Calculated properties

* Si0.5Ge0.5(100)-(2×1), with one H on each dimer atom, Hf atom (bonded to 4 Cl and H) of intact adsorbed HfCl4, coverage 0.82 per nm²: r2SCAN+rVV10 (remark: one random arrangement of the alloy) Hf-Cl bond length (min) 2.30 Å, distance from Hf to its farthest bonded Cl neighbor 2.32 Å, bond length d(Hf-H) 2.31 Å, z coordinate relative to the highest non-hydrogen atom of the slab without adsorbate 3.1 Å
* SiI2⁺ formation from gas-phase SiOI2 (e⁻ + SiOI2 → SiI2⁺ + O + 2e⁻): ωB97M-V//ωB97X-D3(BJ) (remark: not checked against measurements) thermodynamic energy threshold E_thr at 0 K 14.17 eV